DFT results

Crystal; System; Method; Remark; Proportion of the band due to the named motion [%]
2×1-reconstructed (100) face of silicon with each row consisting of identically oriented NH2–Si–Si–H dimers; "band of the bend of SiH bonded to three Si (mixed with the wag of NH2 bonded to Si; 2 modes per cell) at the reacting site after the step N-H* + SiMe3(NMe2) → N-SiMe3* + HNMe2, computational cell 1.2 nm² in area"; r2SCAN+rVV10; the product may have lower forms; 78
a-SiO2 surface at a coverage of 4.1 OH/nm²; band of the wag of CH2 bonded to two C (one mode per cell) at the reacting site after the step O-H* + O-Si(nPr)Cl2* → (O)2Si(nPr)Cl* + HCl (earlier: Si(nPr)Cl3 binds at O-H and loses Cl as HCl), computational cell 1.5 nm² in area; r2SCAN+rVV10; "one small patch, and a learned potential made the glass; the product may have lower forms"; 69
AlN(10-10), with one OH on each top Al and one H on each top N; "band of the bend of NH bonded to three Al (mixed with the bend of OH bonded to Al and Mo; the 2nd highest in wavenumber of 3 such; 2 modes per cell) at the reacting site after the step O-H* + MoO2Cl2 → O-MoO2Cl* + HCl, 0.9 nm² cell"; r2SCAN+rVV10; the product may have lower forms; 60
adsorbate-free Mo(110); "band of the in-plane vibration of H bonded to three Mo (mixed with the up-and-down vibration of H bonded to three Mo; the higher in wavenumber of 2 such; one mode per cell) at the reacting site after the step N2H4 → NHNH2* + H* (N2H4 dissociates at a bond to H), computational cell 1.1 nm² in area"; r2SCAN+rVV10; the product may have lower forms; 66
bare Ru(0001); "band of the antisymmetric deformation of CH3 bonded to N (mixed with the umbrella of CH3 bonded to N; the higher in wavenumber of 2 such; 2 modes per cell) at the reacting site before the step SiMe3* → SiMe2* + Me* (earlier: SiMe3(NMe2) dissociates at its bond to NMe2), 1.0 nm² cell"; r2SCAN+rVV10; -; 76
hydroxylated alpha-Al2O3 (0001) carrying 15.3 × 10¹⁴ bridging OH/cm²; band of the twist of CH2 bonded to two C (one mode per cell) at the reacting site after the step O-H* + Si(nPr)Cl3 → O-Si(nPr)Cl2* + HCl, computational cell 1.4 nm² in area; r2SCAN+rVV10; the product may have lower forms; 59
bare β-Si3N4(0001); "band of the rock of CH3 bonded to C (mixed with the rock of CH2 bonded to C and N; the 3rd highest in wavenumber of 3 such; one mode per cell) at the reacting site after the step Hf(NEtMe)4 → Hf(NEtMe)3* + NEtMe*, 1.5 nm² cell"; r2SCAN+rVV10; the product may have lower forms; 46
hydroxylated monoclinic HfO2(-111), with 2.3 terminal OH and 2.3 bridging OH per nm²; "band of the Hf-O stretch of OH bonded to Hf (mixed with the torsion of OH bonded to Hf; one mode per cell) at the reacting site before the step OH* + aniline → NHPh* + H2O, 1.3 nm² cell"; r2SCAN+rVV10; -; 75
bare La2O3(0001) in its hexagonal phase; "band of the rock of CH3 bonded to N (mixed with the antisymmetric N-C stretch of CH3 bonded to N; the 3rd highest in wavenumber of 4 such; one mode per cell) at the reacting site after the step SiMe3(NMe2) → SiMe3* + NMe2*, computational cell 1.2 nm² in area"; r2SCAN+rVV10; the product may have lower forms; 65
otherwise clean Si0.25Ge0.75(001)-2×1; "band of the bend of SiH bonded to two Ge and Si (mixed with the bend of SiH bonded to three Ge; the higher in wavenumber of 2 such; one mode per cell) at the reacting site before the step H* + H* → H2(g) (at neighbouring atoms of two dimers in one row (Si-H and Si-H)), 2.5 nm² cell"; r2SCAN+rVV10; -; 79
adsorbate-free Ir(111); "band of the bend of CH bonded to two C and Ru (mixed with the C-C stretch of CH bonded to two C and Ru; twist of CH2 bonded to two C; the 2nd highest in wavenumber of 5 such; 4 modes per cell) at the reacting site after the step Ru(EtCp)2 → C14H17Ru* + H* (Ru(EtCp)2 dissociates at a C-H bond of an ethyl's CH3), computational cell 1.0 nm² in area"; r2SCAN+rVV10; the product may have lower forms; 44
clean (001) surface of Si0.5Ge0.5, 2×1-reconstructed; "band of the rock of SiH2 bonded to C and Si (mixed with the motion of the slab's own bonds; Si-Si stretch of SiH2 bonded to C and Si; one mode per cell) at the reacting site after the step SiH3CH3(g) → SiH2CH3* + H* (at the two atoms of one dimer (bare Si and bare Si)), computational cell 2.5 nm² in area"; r2SCAN+rVV10; the product may have lower forms; 49
adsorbate-free W(110); "band of the skeletal bend at C bonded to two C, N and two W (mixed with the skeletal bend at W bonded to N and 10 W; the 2nd highest in wavenumber of 3 such; one mode per cell) at the reacting site after the step aniline → NHPh* + H* (aniline dissociates at a bond to H), computational cell 1.1 nm² in area"; r2SCAN+rVV10; the product may have lower forms; 31